{"compound": "Ag4PdCuSn2", "space_group": "Pm", "method": "DFT (PBEsol)", "shortest Sn–neighbor distance in the first coordination shell [Å]": 2.807, "distance from Sn to its farthest first-shell neighbor [Å]": 3.014}
{"compound": "TaNb3S8", "space_group": "P2/m", "system": "-0.75% biaxial strain in the (001) plane", "method": "DFT (PBEsol)", "distance from Nb to its farthest first-shell neighbor [Å]": 2.498, "out-of-plane strain ε_⊥ for the (001) orientation [%]": 0.734}
{"compound": "YAlN2", "space_group": "P3m1", "method": "DFT (LDA)", "electron effective mass m* [m_0]": 0.30}
{"compound": "hafnium germanate (HfGeO4)", "space_group": "Cmmm", "method": "MS2", "electron effective mass m* [m_0]": 0.32}
{"compound": "Mn3Sn", "space_group": "P63/mmc", "system": "(0001) biaxial strain, ε = +0.5%", "method": "DFT (PBEsol)", "out-of-plane strain ε_⊥ for the (0001) orientation [%]": -0.279}
{"compound": "In2Ga3AlSb6", "space_group": "Pmm2", "system": "+2.4% biaxial strain in the (100) plane", "method": "PET-MAD-S 1.6 (machine-learned potential)", "average volume per atom [Å³/atom]": 32}
{"compound": "CoNi3Cu8", "space_group": "Pm-3m", "method": "DFT (PBE)", "formation enthalpy [eV per atom]": 0.5}
{"compound": "AuBiSn2O6", "space_group": "Pmm2", "method": "DFT (PBEsol)", "formation enthalpy [eV per atom]": -1.1}